First-principles data

HSE06 predicts that a Zn-on-Si substitution in alpha-trisilicon tetranitride (substitutional on Wyckoff letter c (multiplicity 6), nitrogen coordination number 4, mean neighbour distance 1.73 Å) has a PL FWHM (300 K, electron capture, initial charge -1) of 0.68 eV.
DD-RSH-CAM predicts that Cr on Zn's site in ZnInGaO4 (R3m) (remark: this method missed its lab check on levels) has a full width at half maximum of the emission band at room temperature for hole capture at charge +1 of 0.80 eV.
DD-RSH-CAM gives a C-on-Ga substitution in CuAu-ordered Ga$_{0.5}$Al$_{0.5}$As (atomically ordered alloy) (remark: this method missed its lab check on levels) a full width at half maximum of the emission band at room temperature for hole capture at charge 0 of 0.25 eV.
HSE06 predicts that interstitial Mo in AlSb (F-43m) (remark: a lower state may be missing; this method missed its lab check on levels) has a PL FWHM (300 K, electron capture, initial charge +1) of 0.21 eV.
HSE06 predicts that a P-on-Ti substitution in tetragonal lead(II) titanate (P4mm, #99) (remark: this method missed its lab check on levels) has a full width at half maximum of the emission band at room temperature for hole capture at charge 0 of 0.68 eV.
HSE06 predicts that a Ba-on-Si substitution in 4H-carborundum (2a site, CN = 4 (C), d$_{avg}$ = 1.88 Å) has a PL FWHM (300 K, electron capture, initial charge 0) of 0.42 eV.
HSE06 gives Cr on Nb's site in ferroelectric LiNbO3 (R3c) (remark: a charge may not be stable; this method missed its lab check on levels) a PL FWHM (300 K, electron capture, initial charge -1) of 0.85 eV.
DD-RSH-CAM predicts that Mo in an interstitial position in wurtzite cadmium monosulfide (P6$_{3}$mc, #186) (remark: a lower state may be missing; this method missed its lab check on levels) has a full width at half maximum of the emission band at room temperature for hole capture at charge +2 of 0.54 eV.
HSE06 gives Cu in an interstitial position in alpha-aluminum(III) oxide (remark: a lower state may be missing; the carriers may be the host's own; this method missed its lab check on levels) a PL FWHM (300 K, electron capture, initial charge +2) of 0.88 eV.
HSE06 gives a Mn-on-Ga substitution in β-gallium sesquioxide (4i Wyckoff site, 6 O neighbours, mean distance 2.00 Å) (remark: this method missed its lab check on levels) a full width at half maximum of the emission band at room temperature for hole capture at charge 0 of 0.70 eV.
DD-RSH-CAM predicts that a Zr-on-Ge substitution in tetragonal germanium(IV) oxide has a PL FWHM (300 K, electron capture, initial charge +1) of 0.79 eV.
DD-RSH-CAM gives a Mo-on-B substitution in zinc-blende boron nitride a full width at half maximum of the emission band at room temperature for hole capture at charge 0 of 0.57 eV.
HSE06 gives As in an interstitial position in diamond cubic elemental silicon (Fd$\bar{3}$m, #227) (remark: a lower state may be missing; this method missed its lab check on levels) a PL FWHM (300 K, electron capture, initial charge +1) of 0.24 eV.
DD-RSH-CAM gives Cr in an interstitial position in zinc-blende aluminium arsenide (remark: a lower state may be missing; a charge may not be stable; this method missed its lab check on levels) a PL FWHM (300 K, electron capture, initial charge +2) of 0.27 eV.
DD-RSH-CAM gives interstitial Ta in zinc-blende GaAs (F-43m) (remark: a lower state may be missing; this method missed its lab check on levels) a full width at half maximum of the emission band at room temperature for hole capture at charge +1 of 0.25 eV.
HSE06 predicts that a Be-on-Al substitution in ordered Sc$_{0.125}$Al$_{0.875}$N (Cm, #8) (ordered alloy, Wyckoff position 2a, coordinated by 4 N at an average distance of 1.91 Å) (remark: not checked against measurements) has a PL FWHM (300 K, electron capture, initial charge 0) of 0.61 eV.
HSE06 gives a substitutional Be dopant in diamond (carbon) a PL FWHM (300 K, electron capture, initial charge -1) of 0.47 eV.
DD-RSH-CAM gives a C-on-Mo substitution in 2H-moly disulfide a PL FWHM (300 K, electron capture, initial charge 0) of 0.16 eV.
HSE06 gives a C-on-B substitution in Al$_{7}$BN$_{8}$ (Cm, #8) (atomically ordered alloy) (remark: this method missed its lab check on levels) a full width at half maximum of the emission band at room temperature for hole capture at charge 0 of 0.70 eV.
HSE06 gives Bi on S's site in 2H-WS2 (P63/mmc) (remark: not checked against measurements) a PL FWHM (300 K, electron capture, initial charge 0) of 0.16 eV.
DD-RSH-CAM predicts that a Cl-on-O substitution in cubic yttrium sesquioxide (Ia$\bar{3}$, #206) (remark: a lower state may be missing; this method missed its lab check on levels) has a full width at half maximum of the emission band at room temperature for hole capture at charge 0 of 0.67 eV.
HSE06 predicts that Ru on Al's site in zinc-blende AlP (F-43m) has a PL FWHM (300 K, electron capture, initial charge +1) of 0.29 eV.
HSE06 gives a Ga-on-Sn substitution in rutile tin(IV) oxide (remark: a charge may not be stable; not checked against measurements) a PL FWHM (300 K, electron capture, initial charge 0) of 0.69 eV.
HSE06 gives a Zr-on-Al substitution in yttrium aluminum garnet (Y$_{3}$Al$_{5}$O$_{12}$) (16a site, CN = 6 (O), d$_{avg}$ = 1.92 Å) (remark: a lower state may be missing; a charge may not be stable; this method missed its lab check on levels) a full width at half maximum of the emission band at room temperature for hole capture at charge 0 of 0.71 eV.